DFT results

HSE06 hybrid DFT predicts that SrMgZn in P-6m2, no. 187 (remark: doubtful: it includes the strain energy of another functional's geometry) has an enthalpy of formation of -0.1 eV/atom.
OFR2 gives ordered Pb2SnTe1.5Se1.5 in C2/m, no. 12 (remark: doubtful: it includes the strain energy of another functional's geometry) an enthalpy of formation of -0.5 eV/atom.
PET-OMat-S (machine-learned potential) gives ordered Zr0.75Ti0.25TaGe in Amm2, no. 38 an enthalpy of formation of -0.6 eV/atom.
HSE06 hybrid DFT gives MgAuIn in F-43m, no. 216 (remark: doubtful: it includes the strain energy of another functional's geometry) an enthalpy of formation of -0.4 eV/atom.
TM gives Mg3Ge2 in P4/mbm, no. 127 an enthalpy of formation of -0.2 eV/atom.
vdW-DF3-opt1 gives ZrRh3Ge2 in P63/mmc, no. 194 an enthalpy of formation of -0.8 eV/atom.
DFT-LDA gives RhPt4Cu7 in P-3m1, no. 164 (remark: doubtful: it includes the strain energy of another functional's geometry) an enthalpy of formation of -0.1 eV/atom.
optB88-vdW gives CaPdO3 in P6322, no. 182 (remark: doubtful: it includes the strain energy of another functional's geometry) an enthalpy of formation of -1.8 eV/atom.
r2SCAN meta-GGA predicts that ordered Hf0.75Ti0.25C in Cmce, no. 64 has an enthalpy of formation of -0.6 eV/atom.
r2SCAN meta-GGA predicts that RuCu in P-6m2, no. 187 has an enthalpy of formation of 0.3 eV/atom.
DFT (PBEsol) predicts that GaB7In4P8As4 in Fmm2, no. 42 has an enthalpy of formation of 0.0 eV/atom.
MACE-MPA-0 (machine-learned potential) predicts that Ti3Ni2Si4 in C2/m has an enthalpy of formation of -0.7 eV/atom.
DFT (PBEsol) gives IrAlO4 in I41md, no. 109 an enthalpy of formation of -1.8 eV/atom.
PET-OMat-S (machine-learned potential) predicts that Rh6NiPt in Cmmm, no. 65 has an enthalpy of formation of 0.0 eV/atom.
HSE06 hybrid DFT gives chalcopyrite AgAlSe2 in I-42d an enthalpy of formation of -0.8 eV/atom.
MS1 gives Ta2CrMo2Fe in C2/m (remark: doubtful: it includes the strain energy of another functional's geometry) an enthalpy of formation of 0.1 eV/atom.